Simulation summary

H<sub>2</sub>O<sub>2</sub> on Co(0001) by rev-vdW-DF2 (remark: some starts fell apart, so it may be short-lived) => shortest bond from adsorbate O to surface Co 2.09 Å, longest O-H bond length within the adsorbate 0.99 Å, O-O bond length within the adsorbate 1.50 Å